Simulation summary

With PBEsol, we obtain for tetragonal YVGe (P4/nmm, #129) a density of states within about 0.2 eV of the Fermi level of 0.731 states/eV per atom, a spin polarisation near the Fermi level of 19.53 % and a largest spin moment on one atom of 0.207 μB.

Calculations on a cubic MgSc2Zn(110) slab (Fm-3m, #225) (9.7 Å film) with PBEsol yield a density of states within about 0.2 eV of the Fermi level of 1.144 states/eV per atom.

With r²SCAN+rVV10, we obtain for a tetragonal Zr4CuGa(101) slab (P4/mcc, #124) (8.1 Å film) a density of states within about 0.2 eV of the Fermi level of 1.003 states/eV per atom.

Calculations on tetragonal CaRuBN (P4/nmm, #129) with r2SCAN yield a density of states within about 0.2 eV of the Fermi level of 0.487 states/eV per atom.

Calculations on a (001) slab of Sc3BiTe2 (about 12 Å thick (on the ordered crystal's own axes), with S for the outermost Te) with r2SCAN yield a density of states within about 0.2 eV of the Fermi level of 0.888 states/eV per atom.

Calculations on a hexagonal Hf6GaBi2(10-10) slab (P-62m, #189) (13.1 Å film) with r²SCAN+SOC yield a density of states within about 0.2 eV of the Fermi level of 0.843 states/eV per atom.

Calculations on the (10-11) surface of alpha-Ti (P63/mmc) (6.6 Å film) with PBEsol yield a density of states within about 0.2 eV of the Fermi level of 2.114 states/eV per atom.

Calculations on an orthorhombic TaRh2(001) slab (Cmcm, #63) (9.7 Å film) with HISS yield a density of states within about 0.2 eV of the Fermi level of 0.427 states/eV per atom.

Calculations on a tetragonal LaPdBi2(101) slab (P4/nmm, #129) (8.4 Å film) with PBEsol yield a density of states within about 0.2 eV of the Fermi level of 0.704 states/eV per atom.

Calculations on a tetragonal Sc5Ir4Pd(110) slab (P4/mmm, #123) (4.5 Å film) with PBEsol (remark: doubtful) yield a density of states within about 0.2 eV of the Fermi level of 0.605 states/eV per atom.

Calculations on the (110) surface of Sr8RhAu2 (C2/m) (7.6 Å film) with rev-vdW-DF2 yield a density of states within about 0.2 eV of the Fermi level of 0.609 states/eV per atom.

Calculations on the (010) surface of NbW (Cmmm) (9.1 Å film) with r2SCAN yield a density of states within about 0.2 eV of the Fermi level of 0.793 states/eV per atom.